compound & symmetry & method & result \\
\hline
intermetallic TiVNi$_6$ & P$\bar{6}$m2, no. 187 & r²SCAN & V/N 11.1 A^3/atom \\
Hf2ZrInC & P4/mmm & r²SCAN & average interband ε₂ between 800 and 2500 nm 16 \\
intermetallic Sc$_4$Ni$_3$Au & R$\bar{3}$m, no. 166 & r²SCAN & ρ × λ (worst axis) 9.41 ×10⁻¹⁶ Ω m² \\
cesium plutonium ruthenium oxide (CsPuRuO$_6$) & P$\bar{1}$, no. 2 & r²SCAN & computed bandgap 0.14 eV \\